Calculated properties

Q: What does r2SCAN give for intermetallic Y2CoNiZn (Imm2)?
A: The average volume per atom is 18.4 Å^3/atom.

Q: What does r2SCAN give for La8IrCu2 (C2/m)?
A: The DOS at the Fermi level (SOC included) is 0.80 per eV per atom and the spin-orbit-corrected cohesive energy E_coh is 4.30 eV atom⁻¹.

Task: estimate the r2SCAN result for intermetallic Y3Ag2Al3 (Cmcm).
Answer: unscreened plasma frequency 2.89 eV, rms band velocity at the Fermi level 3.56 ×10⁵ m/s, ρ0λ product 22.6 ×10⁻¹⁶ Ω m², lowest plasma frequency ωp 2.14 eV, ħω_p (max) 3.60 eV and ρλ along the most favorable axis 14.8 ×10⁻¹⁶ Ω m²

Q: What does r²SCAN + spin-orbit coupling give for Sr3Al2HfO8 (strontium aluminum hafnium oxide) (P-3m1)?
A: The energy separation of the spin-split valence bands is 0.00 meV, the valence-band spin-splitting coefficient α is 0.00 eV Å, the spin splitting of the conduction band is 0.00 meV and the SOC-induced spin-splitting parameter α (conduction band) is 0.00 eV Å.

Q: What does r2SCAN give for intermetallic YIrGa5 (P4/mmm)?
A: The wavelength at the reflectance minimum is 410 nm and the minimum reflectance of the dip is 49 %.

Q: What does r²SCAN+rVV10 give for C9H6N2O (P-1)?
A: The distance to the convex hull is 340 meV/atom, the cohesive energy Ec is 5.29 eV atom⁻¹ and the density is 1.38 g/cm³.

Task: estimate the r²SCAN+rVV10 result for C4H9B5La2O15 (Cc).
Answer: dNN(H–O) 0.97 Å, dNN(H–C) 1.09 Å, dNN(C–O) 1.26 Å, dNN(B–O) 1.34 Å and dNN(La–O) 2.39 Å

Q: What does r2SCAN give for tetragonal double perovskite barium yttrium tantalate?
A: The distance to the convex hull is 0.0 meV/atom, the cohesive energy Ec is 6.80 eV atom⁻¹, the density is 7.05 g/cm³ and the SOC-corrected formation energy is -3.476 eV atom⁻¹.

Q: What does HSE06 give for Cd3ZnF8 (Pm-3m)?
A: The theoretical Eg^dir is 5.37 eV and the theoretical band gap with SOC is 5.24 eV.

Task: estimate the r2SCAN result for intermetallic MgIrGa4 (Pmma).
Answer: DOS at EF 0.17 per eV per atom

Task: estimate the r2SCAN result for intermetallic Li2PdAuCd4 (P4/mmm).
Answer: theoretical band gap with SOC 0.00 eV

Q: What does r²SCAN+U+rVV10 give for Cs3TlCr2Br9 (cesium thallium chromium bromide) (P-3m1)?
A: The average volume per atom is 33.0 Å^3/atom.

Q: What does r2SCAN give for intermetallic YMg2ZnSn2 (Pmc2_1)?
A: The dNN(Zn–Sn) is 2.75 Å, the dNN(Mg–Sn) is 2.85 Å and the dNN(Y–Sn) is 3.07 Å.

Task: estimate the r2SCAN result for intermetallic SrIrGa2 (Cmcm).
Answer: Vzz(Sr) -8.19 ×10²¹ V/m², EFG asymmetry parameter η at the Sr site 0.65, abs(CQ) for Sr 60.4 MHz, highest NQR transition frequency for Sr 9.71 MHz, Vzz(Ga) 9.46 ×10²¹ V/m² and EFG asymmetry parameter η at the Ga site 0.03

Q: What does r²SCAN+rVV10 give for In4Br7 (indium bromide) (R-3m)?
A: The m* of holes parallel to the (001) plane is 3.7 m_e and the hole effective mass along the c axis is 3.7 m_e.

Q: What does r2SCAN give for intermetallic MgZr2In5 (Pbam)?
A: The mean Bader atomic volume of magnesium is 6.8 Å^3, the mean Bader atomic volume of zirconium is 18.6 Å^3 and the mean Bader atomic volume of indium is 26.1 Å^3.

Q: What does r2SCAN give for intermetallic Y5Ir2In (I4/mcm)?
A: The average Bader charge of Y is 1.46 e, the average Bader charge of Ir is -2.52 e and the average Bader charge of In is -2.23 e.

Q: What does r2SCAN give for intermetallic NiCu5Ga2 (P4/mmm)?
A: The unscreened plasma frequency is 7.62 eV, the rms band velocity at the Fermi level is 8.65 ×10⁵ m/s, the ρ0λ product is 7.50 ×10⁻¹⁶ Ω m², the lowest plasma frequency ωp is 7.04 eV, the ħω_p (max) is 7.89 eV and the ρλ along the most favorable axis is 7.05 ×10⁻¹⁶ Ω m².

Q: What does r²SCAN+rVV10 give for RbAmS2 (rubidium americium sulfide) (R-3m)?
A: The theoretical band gap with SOC is 0.00 eV.

Task: estimate the r²SCAN+rVV10 result for Cs3Ce2ScTe6 (cesium cerium scandium telluride) (C2/m).
Answer: occupation n_5p per Cs atom 6.0, occupied Cs 5p band center relative to the valence band maximum -9.28 eV, occupation n_5d per Ce atom 1.8, occupation n_4f per Ce atom 1.2, occupied Ce 4f band center relative to the valence band maximum -0.16 eV and occupation n_3d per Sc atom 1.6

Q: What does r2SCAN give for PON (phosphorus oxynitride) (Cc)?
A: The stiffness coefficient c44 is 68.6 GPa, the stiffness coefficient c55 is 60.4 GPa, the stiffness coefficient c66 is 87.6 GPa, the stiffness coefficient c15 is 2.4 GPa, the stiffness coefficient c25 is -2.0 GPa and the stiffness coefficient c35 is 2.5 GPa.

Q: What does r2SCAN give for Pd3PtAu4 (I4/mmm)?
A: The CIE L* is 81, the CIELAB a* is 1, the CIE b* is 6 and the C* (CIELAB color) is 6.

Q: What does r2SCAN give for ScNi2Sb2 (scandium nickel antimonide) (P4/nmm)?
A: The DOS at EF is 0.48 per eV per atom.

Q: What does r2SCAN give for intermetallic ZrGaAl (Pnma) (remark: metallic, and in good metals electrons carry most of the heat)?
A: The B/G ratio is 1.48, the longitudinal speed of sound is 6.20 km/s, the shear sound velocity is 3.69 km/s, the Debye sound velocity vD is 4.09 km/s, the Debye characteristic temperature is 468 K and the minimum lattice thermal conductivity is 1.1 W/m·K.

Task: estimate the r2SCAN result for AuHf4N3 (P63/mmc).
Answer: real permittivity ε′ at 633 nm -9.5 and imaginary dielectric function ε2(633 nm) 15

Q: What does r2SCAN give for intermetallic Ti6Pd5Cu (Immm)?
A: The largest local spin moment inside an integration sphere is 0.65 μ_B and the min E(other magnetic orders) − min E(altermagnetic orders) is -18 meV per magnetic atom.

Q: What does r²SCAN+rVV10 give for Ba3SeS2 (P-3m1)?
A: The bulk elastic modulus is 44 GPa.

Q: What does r²SCAN+rVV10 give for AgPd2Te4 (silver palladium telluride) (Fd-3m)?
A: The heat of formation is -0.23 eV atom⁻¹.

Task: estimate the r²SCAN+rVV10 shifted to the HSE06 gap result for C4H4CuN2O4Re (P2_1/c).
Answer: index of refraction at 589 nm for light polarized 11° from the c-axis 1.99, refractive index for 589 nm light polarised parallel to the b-axis 2.05 and n(589 nm) at 47° from the a axis 2.43

Task: estimate the r2SCAN result for Ti7As2S2 (Imm2).
Answer: occupation n_3p per S atom 4.5 and centroid of the occupied S 3p PDOS (EF = 0) -6.24 eV

Task: estimate the r²SCAN+U result for Mn2(CO3)3 (manganese(III) carbonate) (P1).
Answer: distance to the convex hull 70 meV/atom and density 2.66 g/cm³

Task: estimate the r²SCAN+rVV10 result for SbP3Se9 (Cc).
Answer: density of states effective mass for electrons 1.8 m_e, Nc at 300 K 6.1e+19 per cm³, splitting between the lowest and second-lowest conduction bands 0.00 eV, hole effective mass 2.3 m_e, hole density-of-states effective mass 5.7 m_e and effective DOS Nv (T = 300 K) 3.4e+20 per cm³